DFT results

At the r2SCAN meta-GGA level, K hopping between interstitial positions in rock salt magnesium oxide (singly positive) (remark: The lowest form's or the saddle's largest moves, in the smaller cell and then in HSE06, add up to over 0.8 Å, so HSE06's value is less sure; this method missed its lab check) shows a migration energy barrier for 3D percolation of 1.23 eV.

At the HSE06 hybrid DFT level, Ag migration by the interstitial mechanism in C (Fd-3m) (diamond-cubic, charge 0, unpaired electrons: 3) (remark: If the spin changes on the way, to 1 unpaired electrons, the barrier in r2SCAN could be as low as 4.51 eV; If the spin changes on the way, to 1 unpaired electrons, the barrier in HSE06 could be as low as 4.36 eV) shows a migration energy (E_m) for three-dimensional transport of 6.11 eV.

At the HSE06 on a learned potential's paths level, V_{O} migration in hexagonal perovskite Ta4Ba5O15 (ion charge: -2, path: the easiest) shows an activation barrier for hopping of 1.36 eV.

According to r2SCAN meta-GGA, Sn hopping between interstitial positions in corundum aluminum oxide (No. 167) (net charge 0) (remark: In r2SCAN a form with the displaced host atom further from the guest, or the host further rearranged, lies up to 0.4 eV below the lowest compact form) has a migration energy (E_m) for three-dimensional transport of 2.19 eV.

According to HSE06 hybrid DFT, diffusion of the In_{Hf}-V_{Hf} complex in monoclinic hafnia (net charge -5) (remark: The guest and the vacancy have formal charges of one sign, so they may repel, and be kept together only by the definition; this method missed its lab check) has an activation energy for migration along [0 0 1] of 2.96 eV.

According to HSE06 hybrid DFT, Sn hopping between interstitial positions in diamond-cubic germanium (net charge 0) (remark: The lowest form's or the saddle's largest moves, in the smaller cell and then in HSE06, add up to over 0.8 Å, so HSE06's value is less sure) has a migration energy barrier for 3D percolation of 0.99 eV.

At the r2SCAN meta-GGA level, diffusion of the Mg_{Ga}-V_{Ga} complex in zinc blende gallium arsenide (No. 216) (net charge -4) (remark: The guest and the vacancy have formal charges of one sign, so they may repel, and be kept together only by the definition; In r2SCAN a form with the empty site further from the guest, or the host further rearranged, lies up to 0.2 eV below the lowest compact form; The r2SCAN search in 216 sites also met a path whose top is at only about 1.8 eV) shows a migration energy (E_m) for three-dimensional transport of 2.11 eV and a highest saddle-point energy for solute jumps of 0.99 eV.

At the HSE06 hybrid DFT level, Ta hopping between interstitial positions in zinc blende boron arsenide (No. 216) (net charge 0, unpaired electrons: 1) shows a migration energy (E_m) for three-dimensional transport of 3.17 eV.

According to HSE06 on a learned potential's paths, V_{Ir} migration in iridium(III) sulfide (No. 60) (ion charge: 3, path: the easiest) has an activation barrier for hopping of 3.51 eV.

At the r2SCAN meta-GGA level, Al hopping between interstitial positions in ordered ferroelectric HZO (No. 7) (triply positive) shows a migration barrier E_m in the [1 0 0] direction of 2.22 eV, a (0 1 0) in-plane migration barrier (upper bound) of 2.87 eV and a three-dimensional diffusion barrier (upper limit) of 3.85 eV.

According to RPA+ on HSE06's orbitals, V_{Na} migration in rock salt sodium chloride (singly negative) has a 1NN hop barrier (d = 3.97 Å) of 0.67 eV.

According to RPA+ on r2SCAN's orbitals, Si migration by the vacancy mechanism in GaN (wurtzite, on Ga's site, paired with a vacancy of Ga, charge -2) (remark: this method missed its lab check) has a diffusion barrier in the (0 0 1) plane of 3.42 eV.

At the CCSD(T) embedded in RPA+ level, Ni migration by the interstitial mechanism in CaF2 (fluorite-type, charge 0) (remark: this method missed its lab check) shows a migration energy barrier for 3D percolation of 0.72 eV.

According to HSE06 hybrid DFT, In migration by the interstitial mechanism in SiGe (F-43m) (ordered zinc-blende, charge +1) (remark: In r2SCAN the search met a form with two or more host atoms on other elements' sites, 1.3 eV under the path's top) has a migration energy (E_m) for three-dimensional transport of 1.59 eV.

At the r2SCAN meta-GGA level, As hopping between interstitial positions in rutile titanium dioxide (No. 136) (net charge +5) (remark: The test that the top is a first-order saddle didn't settle) shows a migration barrier E_m in the [0 0 1] direction of 0.58 eV and a three-dimensional diffusion barrier (upper limit) of 1.85 eV.

According to r2SCAN meta-GGA, Be migration by the vacancy mechanism in ZnS (F-43m) (zinc-blende, on Zn's site, paired with a vacancy of Zn, charge -2) has a migration energy (E_m) for three-dimensional transport of 1.66 eV and a highest saddle-point energy for solute jumps of 1.66 eV.

At the r2SCAN on a learned potential's paths level, V_{Se} migration in Chevrel-phase Mo3Se4 (path: the easiest) shows an activation barrier for hopping of 1.48 eV.

According to HSE06 hybrid DFT, Ge hopping between interstitial positions in β-gallium(III) oxide (net charge +4) (remark: In r2SCAN a form with the displaced host atom further from the guest, or the host further rearranged, lies up to 0.1 eV below the lowest compact form; r2SCAN's value in the smaller cell, where this and the later corrections are taken, differs from the larger cell's by 0.27 eV; this method missed its lab check) has an activation energy for migration along [0 0 1] of 0.88 eV.

According to RPA+ on r2SCAN's orbitals, Sb migration by the interstitial mechanism in ZrO2 (monoclinic, charge +5) (remark: r2SCAN's barrier changed by -0.31 eV from the smaller supercell to the larger, so it may not be converged in the cell's size; this method missed its lab check) has an activation energy for migration along [1 0 1] of 2.42 eV.

At the HSE06 hybrid DFT level, Au migration by the interstitial mechanism in InGaAs2 (P-4m2) (ordered zinc-blende, charge +1) shows a migration energy in the (0 0 1) plane of 0.40 eV.

At the HSE06 hybrid DFT level, diffusion of the O_{F}-V_{F} complex in orthorhombic yttrium fluoride (No. 62) (net charge 0) shows a migration energy (E_m) for three-dimensional transport of 0.48 eV and a highest saddle-point energy for solute jumps of 0.50 eV.

At the CCSD(T) embedded in RPA+ level, Cr hopping between interstitial positions in α-quartz silica (net charge 0, unpaired electrons: 4) (remark: r2SCAN's value in the smaller cell, where this and the later corrections are taken, differs from the larger cell's by 0.24 eV; this method missed its lab check) shows an activation energy for migration along [0 0 1] of 1.07 eV.

According to HSE06 hybrid DFT, Ca hopping between interstitial positions in orthorhombic disilicon dinitride oxide (No. 36) (doubly positive) has a migration barrier E_m in the [0 0 1] direction of 1.03 eV.

At the HSE06 hybrid DFT level, Cu hopping between interstitial positions in α-quartz germania (No. 152) (singly positive) shows a migration barrier E_m in the [0 0 1] direction of 0.15 eV.